DFT results

r²SCAN run on Mg2Ga10B3N3P12 (Cm), far pair (remark: doubtful) finished: net μ_spin per cell = 0.498 μ_B, largest on-site spin moment = 0.058 μ_B
WC run on Cs2Fe2TeI7 (P1), middle pair (remark: not the ground state) finished: calculated E_LUMO − E_HOMO = 0.075 eV